- Ti3TaC4 (space group Pm-3m): r²SCAN Fermi-surface rms of the electron group velocity 0.72 ×10⁶ m/s, ω_log 42 meV, coupling-weighted RMS phonon energy 54 meV, λ⟨(ħω)²⟩ 1100 meV², λ-weighted median phonon energy 41 meV, maximum phonon energy 100 meV
- L21 ScNi2Ga: r²SCAN Fermi-surface rms of the electron group velocity 0.51 ×10⁶ m/s, ω_log 12 meV, coupling-weighted RMS phonon energy 15 meV, λ⟨(ħω)²⟩ 110 meV², λ-weighted median phonon energy 13 meV, maximum phonon energy 35 meV
- Sr2Ir (space group Fm-3m): r²SCAN Fermi-surface rms of the electron group velocity 0.37 ×10⁶ m/s, ω_log 7.7 meV, coupling-weighted RMS phonon energy 9.6 meV, λ⟨(ħω)²⟩ 41 meV², λ-weighted median phonon energy 7.6 meV, maximum phonon energy 20 meV
- BaGa4 (space group I4/mmm): r²SCAN Fermi-surface rms of the electron group velocity 0.86 ×10⁶ m/s, ω_log 13 meV, coupling-weighted RMS phonon energy 15 meV, λ⟨(ħω)²⟩ 99 meV², λ-weighted median phonon energy 14 meV, maximum phonon energy 25 meV